Formula	Symmetry	System	Theory	Remark	Result
HfO<sub>2</sub>(-111) (monoclinic, clean surface)	-	ordered monolayer of the thiol C12H23F3S (R-SH → RS* + H*, R = 12,12,12-trifluorododecyl, H* on a surface anion), 2.29 molecules per nm², 1 per cell	r²SCAN+rVV10 on rev-vdW-DF2 geometries	not checked against measurements	ΔE<sub>rxn</sub> per molecule (vs uncoated surface + gas, negative if favourable) -2.82 eV
gaseous CHBrI⁻	-	singlet, anion of: bromoiodomethyl radical	ωB97X-D3(BJ)	-	d(C–H) 1.103 Å; d(C–Br) 2.032 Å; d(C–I) 2.232 Å; angle subtended at C by Br and H 98 °; angle subtended at C by Br and I 105 °; angle subtended at C by H and I 97 °
Ga-Zn-O in the amorphous phase (Ga:Zn at. ratio 1:2)	-	metal with a share of the trapped electrons at an O vacancy (charge 0)	r²SCAN ΔSCF	not checked against measurements; a learned potential made the glass	mean shift in Zn 2p core-electron binding energy (ΔCEBE) across 4 sites where the atom is zinc, measured from that element's average in the defect-free film -0.04 eV; lowest Zn 2p chemical shift from the mean zinc binding energy in the defect-free film (4 sites where the atom is zinc) -0.34 eV; Zn 2p binding energy minus its mean over Zn atoms in the defect-free film, highest of 4 sites where the atom in question is Zn 0.37 eV; 1-standard-deviation spread of the Zn 2p XPS chemical shift over the 4 sites at which that atom is zinc 0.32 eV
gas-phase reaction Ru(EtCp)(dmpd) + Si(OH)4 → Ru(OSi(OH)3)(dmpd) + EtCpH	-	second reactant: a molecular model of a silanol, in a model with no Si-H; surface modeled: silica; EtCpH: 1-ethylcyclopentadiene, dmpd: 2,4-dimethylpentadienyl	transition-state theory with Eckart tunneling on PW6B95-D3(BJ)//ωB97X-D3(BJ)	not checked against measurements; part of the path wasn't followed, so the barrier may be higher	log10 of the high-pressure-limit rate constant (cm³ molecule⁻¹ s⁻¹) at 100 °C -37.1; log10 of the high-pressure-limit rate constant (cm³ molecule⁻¹ s⁻¹) at 200 °C -32.7; log10 of the high-pressure-limit rate constant (cm³ molecule⁻¹ s⁻¹) at 300 °C -29.8; log10 of the high-pressure-limit rate constant (cm³ molecule⁻¹ s⁻¹) at 400 °C -27.7
reaction Ta(CH3O)N* → TaN* + CH3O* on N-terminated ε-TaN(10-11)	-	-	harmonic transition-state theory on optB88-vdW//rev-vdW-DF2	the same calculation in rev-vdW-DF2 missed its lab check on barriers	log10(k<sub>f</sub>/s⁻¹) at 200 °C -1.3; log10(k<sub>f</sub>/s⁻¹) at 300 °C 1.0; log10(k<sub>f</sub>/s⁻¹) at 400 °C 2.6; lg(k<sub>rev</sub>/s⁻¹) at 300 °C, site-normalised, unit coverages 2.7
InSb (indium antimonide)	-	In-site Cr, with the pure elements as reservoirs	r²SCAN+rVV10 with HSE06 band edges	an unsure finite-size correction; not checked against measurements	formation energy (E<sub>F</sub> = E<sub>g</sub>/2) 1.53 eV; q minimizing the formation energy E<sub>f</sub>(q) at E<sub>F</sub> = E<sub>g</sub>/2 above the VBM 0.00 e
electron-impact ion-pair formation from gas-phase SFCl giving SF⁺ and Cl⁻	-	-	ωB97M-V//ωB97X-D3(BJ)	not checked against measurements	0 K thermochemical threshold energy 9.41 eV
alpha-quartz silica	P3<sub>2</sub>21	O-site F neighboring Si-site Hf, charge -1, atom: Hf with 3 O at 1.95 to 2.00 Å and 1 F at 1.97 Å, part of the defect	HSE06 ΔSCF on r²SCAN geometries	such values missed their lab check, which had only other elements; the frozen core may make Hf's shifts 10 to 20% too large	Hf 4f XPS chemical shift vs. Hf on the Si site (q = 0) -1.56 eV
bare Mo(110) surface	-	reaction Ru(tmm)(CO)3 → C7H5O3Ru* + H* (by C-H scission; Ru(tmm)(CO)3 = tricarbonyl(trimethylenemethane)ruthenium) at a full inhibitor layer of butanethiol (bound by BuSH → C4H9S* + ½ H2; 5.9 per nm²), less one molecule per cell,, 1.54 nm² cell	r²SCAN+rVV10	an unconfirmed saddle	Bader charge of the reacting Mo atom at the transition state 0.38 e; Bader charge of the reacting C atom at the transition state -0.49 e; Bader charge of the reacting H atom at the transition state -0.14 e
zinc–tin neutral-atom pair in isolation	-	lowest electronic state found, relative to the separate atoms	scalar-relativistic PBE0	not checked against measurements	two-body interaction energy at 2.2 Å separation -0.027 eV; two-body interaction energy at 2.4 Å separation -0.568 eV
bare CoSi2(111), ending in a Si-Co-Si trilayer	-	Cl atom (in C2H6ClSi; bonded to Si) of reacted SiMe2Cl2 (split into C2H6ClSi (on Co) and Cl (on Co and Si)), coverage 0.91 per nm²	r²SCAN ΔSCF on r²SCAN+rVV10 geometries	not checked against measurements; other products may be lower	core-level Cl 2p3/2 binding-energy shift (relative to Cl bonded to Si in gaseous SiMe2Cl2, after adding the adsorbate-free surface's work function) -2.31 eV; initial-state part of the Cl 2p3/2 shift (relative to Cl bonded to Si in gaseous SiMe2Cl2, after adding the adsorbate-free surface's work function) 0.00 eV; final-state (screening) part of the Cl 2p3/2 shift (relative to Cl bonded to Si in gaseous SiMe2Cl2, after adding the adsorbate-free surface's work function) -2.31 eV
InGaZnO<sub>4</sub> in the amorphous phase	-	O atom (bonded to 3 In and 1 Zn; 3.54 Å from the defect) at an O vacancy holding one H (charge +1; as H on metal; the missing O was bonded to 1 In, 1 Ga and 1 Zn; nearest metals Zn at 1.9 Å, Ga at 2.0 Å, In at 2.2 Å, Ga at 2.6 Å and Ga at 2.9 Å)	LAK on r²SCAN geometries	such values missed their lab check; a learned potential made the glass	C_Q(¹⁷O) 2.05 MHz